Calculated properties

Compound  System  Functional  Remark  ¹⁷O QCC (C_Q) [MHz]
melt-quenched amorphous InGaZnO<sub>4</sub> (quench rate 270 K/ps)  O atom (bonded to 1 In and 2 Ga; to 2 In and 1 Ga without the defect; 2.38 Å from the defect) at an O vacancy (charge +2; the missing O was bonded to 1 In and 2 Ga; nearest metals Ga at 1.6 Å, Ga at 2.1 Å, In at 2.3 Å, In at 3.3 Å and Zn at 3.6 Å)  LAK on r2SCAN geometries  such values missed their lab check; a learned potential made the glass; includes a lasting rearrangement of the glass  3.72